crystal	symmetry	case	method	result
trigonal Ga3 In1 Se1 Te3	P3m1, no. 156	+0.75% biaxial strain in the (0001) plane	DSH	calculated band gap 1.33 eV
stannite Cu₂CdSiTe₄	-	+1% biaxial strain in the (001) plane	r2SCAN	lowest optical phonon at the zone centre (negative if imaginary) 44.82 cm⁻¹
cubic Al1 Pd1 Sb1	F4̄3m, no. 216	-	PBEsol	formation energy -0.46 eV per atom
rhombohedral Cu2 Ir2 Pd1	R3̄m, no. 166	-	PBEsol	bulk modulus 249 GPa